{"compound": "Cr2TmSi2", "space_group": "I4/mmm, #139", "method": "DFT (r2SCAN)", "volume [Å³ per atom]": 16}
{"compound": "Ti2IrPdCu2In2", "space_group": "P-4m2", "method": "DFT (r2SCAN)", "wavelength (dip in reflectance) [nm]": 500, "reflectance (dip in reflectance) [%]": 40}
{"compound": "AlCrVC", "space_group": "P-6m2, #187", "method": "DFT (r2SCAN)", "field gradient Vzz (V) [×10²¹ V/m²]": 1.95, "field gradient's asymmetry (V)": 0.20, "quadrupole coupling size (V) [MHz]": 2.46, "highest NQR line (V) [MHz]": 0.524, "field gradient Vzz (Cr) [×10²¹ V/m²]": -0.91, "field gradient's asymmetry (Cr)": 0.35}
{"compound": "Ni2PdPt3", "space_group": "P4/mmm", "method": "DFT (r2SCAN)", "mean Bader charge (Ni) [e]": 0.47, "mean Bader charge (Pd) [e]": 0.09, "mean Bader charge (Pt) [e]": -0.35}
{"compound": "Lu2NS", "space_group": "P63/mmc", "method": "DFT (r2SCAN)", "mean Bader charge (Lu) [e]": 1.76, "mean Bader charge (N) [e]": -2.04, "mean Bader charge (S) [e]": -1.48}
{"compound": "Tl3NpBr6", "space_group": "P21/c", "method": "r2SCAN+U", "other spins edge below the valence band top [eV]": 1.08, "other spins edge above the conduction band bottom [eV]": 0.23}
{"compound": "Al16Rh3", "space_group": "Ccce, #68", "method": "DFT (r2SCAN)", "remark": "metallic, and in good metals electrons carry most of the heat", "bulk over shear modulus": 1.87, "longitudinal sound speed [km/s]": 6.92, "transverse sound speed [km/s]": 3.87, "mean sound speed [km/s]": 4.31, "Debye temperature [K]": 504, "minimum lattice thermal conductivity [W/(m K)]": 1.3}
{"compound": "Zn2AgMg3", "space_group": "Cmmm, #65", "method": "DFT (r2SCAN)", "resistivity times mean free path along worst axis [×10⁻¹⁶ Ω m²]": 10.9}
{"compound": "K2U3O20I4", "space_group": "P-1, #2", "method": "DFT (r2SCAN)", "elastic constant (C11) [GPa]": 95.8, "elastic constant (C12) [GPa]": 11.1, "elastic constant (C13) [GPa]": 16.2, "elastic constant (C22) [GPa]": 34.6, "elastic constant (C23) [GPa]": 14.5, "elastic constant (C33) [GPa]": 41.6}
{"compound": "IrRh2HfB", "space_group": "P4/mmm, #123", "method": "DFT (r2SCAN)", "electrons per atom (filled shells, Hf 5d)": 2.6, "band centre from the Fermi level (filled shells, Hf 5d) [eV]": -3.78, "electrons per atom (filled shells, Rh 4d)": 8.3, "band centre from the Fermi level (filled shells, Rh 4d) [eV]": -3.50, "electrons per atom (filled shells, Ir 5d)": 8.0, "band centre from the Fermi level (filled shells, Ir 5d) [eV]": -3.87}
{"compound": "Sn2Nb", "space_group": "P6222, #180", "method": "DFT (r2SCAN)", "unscreened plasma energy of free electrons [eV]": 2.74, "least unscreened plasma energy over polarisations [eV]": 2.55, "lowest plasmon [eV]": 16.35, "sunlight absorbed by an opaque piece [%]": 47, "daylight through a 10 nm film [%]": 17, "width of hyperbolic range [eV]": 0.00}
{"compound": "WRb2F6", "space_group": "P-3m1, #164", "method": "r2SCAN+U", "mean electron mass [electron masses]": 12.00}
{"compound": "shandite Rh3Sn2S2", "space_group": "R-3m", "method": "DFT (r2SCAN)", "energy of formation [eV per atom]": -0.6}
{"compound": "In5Zr4Sc", "space_group": "P4/mmm, #123", "method": "DFT (r2SCAN)", "remark": "metallic, and in good metals electrons carry most of the heat", "bulk over shear modulus": 1.80, "longitudinal sound speed [km/s]": 4.69, "transverse sound speed [km/s]": 2.65, "mean sound speed [km/s]": 2.94, "Debye temperature [K]": 313, "minimum lattice thermal conductivity [W/(m K)]": 0.71}
{"compound": "Pd2Sc7TeSe", "space_group": "Imm2, #44", "method": "DFT (r2SCAN)", "interband ε2 (0.5 eV)": 48, "interband ε2 (0.75 eV)": 33, "interband ε2 (1 eV)": 28, "interband ε2 (1.25 eV)": 24, "interband ε2 (1.5 eV)": 20, "interband ε2 (2 eV)": 11}
{"compound": "GaAgCa2F8", "space_group": "Cmmm, #65", "method": "DFT (r2SCAN)", "electrons per atom (filled shells, F 2p)": 5.7, "band centre from the valence band top (filled shells, F 2p) [eV]": -4.40}